Simulation summary

crystal	symmetry	system	functional	remark	result
double perovskite Ba$_{2}$LiO$_{6}$Re	No. 225	-	vdW-DF3-opt2	-	theoretical smallest direct gap 1.963 eV
PtSSe$_{3}$Zr	No. 6	-	GFN1-xTB (tight binding)	doubtful: it relaxed to a cell whose proportions differ from the given one's by over 8%	mean electron mass 0.56 electron masses
Hf$_{2}$Mg$_{3}$	No. 166	-	SevenNet-l3i5 (machine-learned potential)	-	bulk modulus 47 GPa
Au$_{5}$Ti	No. 65	-	EAM (force field)	-	bulk modulus 151 GPa
Mg2Al2Te4Se	P-3m1	+0.5% uniaxial strain along [1-100]	HSE06+D3	-	shortest distance from Se to its first shell of neighbours 2.828 Å; longest distance from Se to its first shell of neighbours 2.843 Å
Hf$_{2}$NbRh$_{6}$Zn$_{3}$	No. 71	uniaxial strain ∥ [010]: -0.75%	r2SCAN+SOC	-	theoretical band gap 0.00 eV
Mg$_{2}$O$_{6}$SnTi	No. 146	-	HSE06+BSE	-	binding energy of the lowest direct exciton 0.812 eV; energy of the lowest bright exciton 4.134 eV; refractive index at 589 nm with excitons 2.120
HfTi3Ga4Sb4	I4mm	-	r2SCAN+SOC	-	density of states within about 0.4 eV of the Fermi level 0.714 states/eV per atom; energy of mixing from TiGaSb and HfGaSb in the P4/nmm structure 7.744 meV/atom
BiGa$_{3}$Se$_{4}$Te$_{2}$	No. 8	at the lattice parameters of BiSb$_{3}$Se$_{4}$Te$_{2}$	r2SCAN+rVV10	-	lowest optical phonon at the zone centre (negative if imaginary) 31.25 cm⁻¹
MoNbSeTe$_{3}$	No. 156	under biaxial strain of -3% in the (0001) plane	rVV10	-	lowest optical phonon at the zone centre (negative if imaginary) 21.80 cm⁻¹
Co4Pt2Ni2AlSi3	Fmm2	-	GGA-PBEsol	-	bulk modulus 193 GPa
Al3B2As5	Imm2	-	HSE	doubtful	mean electron mass 0.31 electron masses